* SnIn3Cu4 (Pmm2), -2% uniaxial strain along [100]: PET-OMat-S (machine-learned potential) E_strain 1.074 meV per atom, stress along the uniaxial loading direction (positive for tension) -0.815 GPa
* Ba2ZrPbO6 (I4/m), +0.8% biaxial strain in the (001) plane: PBEsol E_strain 1.270 meV per atom, direction-averaged in-plane stress σ_ip (positive for tension) 1.950 GPa
* Cu2KRbO4 (Amm2), +1.6% biaxial strain in the (001) plane: PBEsol E_strain 2.633 meV per atom, direction-averaged in-plane stress σ_ip (positive for tension) 1.522 GPa
* ZnMg3O4 (Cmmm), -2.4% uniaxial strain along [010], other dimensions held: PET-OMat-S (machine-learned potential) E_strain 4.782 meV per atom, stress along the uniaxial loading direction (positive for tension) -6.892 GPa
* CsTaS3 (P63mc), +2% biaxial strain in the (0001) plane, other dimensions held: PBEsol E_strain 2.520 meV per atom, direction-averaged in-plane stress σ_ip (positive for tension) 0.695 GPa
* TiSnO4 (Pnc2), -0.8% uniaxial strain along [010]: rigid-ion Morse (force field) E_strain 0.508 meV per atom, stress along the uniaxial loading direction (positive for tension) -1.819 GPa
* Ge4Se3Te (Pm), -3.6% biaxial strain in the (001) plane, other dimensions held: LDA (remark: doubtful: it relaxed to a cell whose proportions differ from the given one's by over 8%) E_strain 22.40 meV per atom, direction-averaged in-plane stress σ_ip (positive for tension) -4.537 GPa
* CsKH2F4 (I422), +1.6% biaxial strain in the (001) plane: PBEsol E_strain 0.660 meV per atom, direction-averaged in-plane stress σ_ip (positive for tension) 0.752 GPa
* SnHf2GeO8 (Immm), +1.2% uniaxial strain along [100]: PBEsol E_strain 1.754 meV per atom, stress along the uniaxial loading direction (positive for tension) 4.169 GPa
* InScO3 (R32), +2.25% shear strain between [1-100] and [0001]: PBEsol E_strain 1.333 meV per atom, shearing stress 1.549 GPa
* wurtzite gallium antimonide (P63mc), +2.4% biaxial strain in the (0001) plane: PBE E_strain 10.20 meV per atom, direction-averaged in-plane stress σ_ip (positive for tension) 2.165 GPa
* PbSiCl6 (P312), +1.5% shear strain between [11-20] and [0001]: MACE-MPA-0+D3(BJ) (machine-learned potential) E_strain 0.019 meV per atom, shearing stress 0.013 GPa